Computed values

MgZn3Ga2P2N8 (#1) by r²SCAN+D3(BJ)-ATM → static dielectric constant 9
Sn2Si6C7Ge (#8), carbon-site arsenic (AsC) (site 2 of 7), 1 out of 14 by PET-MAD-S 1.6 (machine-learned potential) → substitution energy 2.6 eV
Ga6P4AsSb (#6) by BEEF-vdW → calculated widest gap near the Fermi level 0.361 eV, calculated gap between filled and empty levels 0.361 eV
Hf2Nb2VC5 (R-3m), Ta substituting for Nb, 1 in 8 by r2SCAN meta-GGA → lattice constant a 3.186 Å, lattice constant c 38.42 Å, mean distance from the doped site to its 6 nearest neighbours 2.230 Å, change in volume per atom 0.014 %
RbMgSbBr6 (P312), (11-20) surface, 10.6 Å film by DFT (PBEsol) → electron affinity 3.9 eV
Ba4AlInSn2As2 (Pm) by r2SCAN meta-GGA → formation energy -0.9 eV/atom
Ba2ThAg2Se5 (C2/m), Sr substituting for Ba, 1 in 6 by MACE-MPA-0+D3(BJ) (machine-learned potential) → substitution energy 0.2 eV
Ti4Al (#74), (100)-oriented surface, 4.4-Å-thick slab by HSE06 hybrid DFT → calculated band gap 0.0 eV